DFT results

We ran r²SCAN on Mn₃Ni₂₀P₆ [Fm-3m] and found that its formation enthalpy is -0.4 eV atom⁻¹.
When BaSrSn [P-62m] is calculated with r²SCAN, the average volume per atom is 42 Å^3/atom.
When Rb3PbIn3O8 [R-3m] is calculated with r2SCAN shifted to the HSE06 gap, the n_⊥c (λ = 589 nm) is 1.99 and the n (E ∥ c, λ = 589 nm) is 1.88.
When La₂PtAl₃ [P6₃/mmc] is calculated with r²SCAN, the average La Bader charge is 1.09 e, the average Pt Bader charge is -3.19 e and the average Al Bader charge is 0.34 e.
When Sr₂Pd₃ [Immm] is calculated with r²SCAN, the unscreened Drude plasma frequency ħω_p is 3.18 eV, the minimum unscreened plasma energy over polarizations is 2.63 eV, the lowest volume plasmon energy E_p is 6.93 eV, the solar absorptance α_s (opaque) is 50 %, the visible transmittance T_vis at a film thickness of 10 nm is 34 % and the energy width ΔE of the hyperbolic window is 0.00 eV.
When In₄SnBi₄ [I4/m] is calculated with r2SCAN+rVV10, the average volume per atom is 29 Å^3/atom.
We ran r²SCAN on YPd₄Zn₂Al [R-3m] and found that its yttrium 4d density of states at the Fermi energy per eV per yttrium atom is 0.58, its palladium 4d density of states at the Fermi energy per eV per palladium atom is 0.20, its zinc 3d density of states at the Fermi energy per eV per zinc atom is 0.008 and its aluminum 3p density of states at the Fermi energy per eV per aluminum atom is 0.39.
We ran HSE on RbHg₂BSe₄ [I222] and found that its calculated minimum direct band gap is 1.52 eV, its calculated band gap in the presence of spin-orbit coupling is 1.40 eV and its calculated SOC-corrected minimum direct gap is 1.48 eV.